First-principles data

## Sc5Hf5Si6 [#38]
r²SCAN+rVV10 results
shear modulus: 78 GPa
Young's modulus: 190 GPa

## (11-20)-oriented Fe3CoGa surface [#166]
r²SCAN+rVV10 results
surface energy: 2.42 J/m²

## LaGe [#63]
DFT-r2SCAN results
shear modulus: 36 GPa
Young's modulus: 91 GPa

## Ag3B5O9 [#19]
DFT-r2SCAN results
energy of formation: -1.96 eV per atom

## Cu8Cd3Sn4MoTe8Se8 [#8]
r²SCAN+rVV10 results
remark: the magnetic order is undecided
net moment: 0.04 μB per atom

## BiInO3 [Pna21]
DFT-HSE06 results
calculated least direct gap: 4.37 eV
calculated band gap with spin-orbit coupling: 3.83 eV
density: 8.71 g/cm³
energy above competing phases: 44 meV/atom

## MgPdZn2 [#139]
r²SCAN+rVV10 results
bulk modulus: 111 GPa

## Ti2V2C3 [#12], neutral C vacancy (Vac_C)
DFT-r2SCAN results
change of the net moment by a vacancy: 0.00 μB

## Hf2Zr2N3 [#12]
DFT-PBEsol results
shear modulus: 119 GPa
Young's modulus: 302 GPa

## V2Co21B6 [Fm-3m]
DFT-r2SCAN results
density: 8.37 g/cm³
energy above competing phases: 39 meV/atom
cohesive energy: 5.19 eV/atom
states at Fermi level: 0.71 per eV per atom

## La5AgSe8 [#82]
r²SCAN+rVV10 results
volume: 26.3 Å³ per atom

## Y3AsTe3 [#11]
r²SCAN+rVV10 results
shear modulus: 28 GPa
Young's modulus: 70 GPa

## Sc6SeS3 [P21/m]
DFT-r2SCAN results
remark: the magnetic order is undecided
net moment: 0.07 μB per atom

## SrTi2O5 [#63], Na substituting for Sr (Na_Sr)
the study of a defect in HSE06 (with r²SCAN's lattice and size correction) results
defect's donor level by HSE06, below the conduction-band bottom: 2.53 eV
defect's acceptor level by HSE06, above the valence-band top: 1.42 eV
defect's deepest level by HSE06, from the nearer band edge: 1.42 eV

## wurtsalt ZnZrN2
the study of doping limits (r²SCAN+rVV10, against HSE06's band edges) results
n-type doping limit below the conduction-band bottom: 1.03 eV
p-type doping limit above the valence-band top: 1.12 eV

## Zr5AgPb3 [#193]
DFT-r2SCAN results
bulk modulus: 108 GPa

## Sr4In2N [#141]
r²SCAN+rVV10 results
elongation of the equilibrium shape: 1.13
flatness of the equilibrium shape: 1
share of the equilibrium shape on its main form of face: 30 %
mean surface energy of the equilibrium shape: 0.75 J/m²
formation energy of a 5 nm particle: -0.497 eV per atom
sphericity of the equilibrium shape: 0.96

## Ti6VGa5 [#10]
DFT-r2SCAN results
volume: 15.6 Å³ per atom

## ZrZnGa2 [P4/mmm], face: (1 0 0), rich: Ga
DFT-r2SCAN results
surface energy of the lowest termination of (100) at the Ga-rich limit: 0.94 J/m²
work function of the lowest termination of (100) at the Ga-rich limit: 4.49 eV

## (10-11)-oriented Ho2Ni3Ir surface [#166]
RPBE results
adsorption energy of CO by RPBE: -2.46 eV

## Y2MgCu2 [P4/mbm]
DFT-r2SCAN results
bulk modulus: 65 GPa

## Mn2Al2Ge [C2/m], (11-2) surface
DFT-r2SCAN results
work function: 4.45 eV

## 1T-HfS2 [#164]
r²SCAN+rVV10 results
density: 6.00 g/cm³
energy above competing phases: -87 meV/atom
cohesive energy: 6.09 eV/atom
measured: density 6.03 g/cm³ (hexagonal, theoretical density)

## Cu3AsTe4 [Pmn21]
DFT-r2SCAN results
bulk modulus: 56 GPa